DFT results

At the r²SCAN level, tetragonal ReGaSi (P4/nmm) shows a bulk elastic modulus of 221 GPa.
According to r²SCAN, orthorhombic ordered In0.8Ga0.2N (Cmc21) has a bulk elastic modulus of 149 GPa.
According to r²SCAN, orthorhombic ordered Ge0.5Si0.5N (Pna21) has a bulk elastic modulus of 152 GPa.
According to r2SCAN+rVV10, rhombohedral Rb7Na3Er4(IO3)F21 (R3) has a bulk elastic modulus of 45 GPa.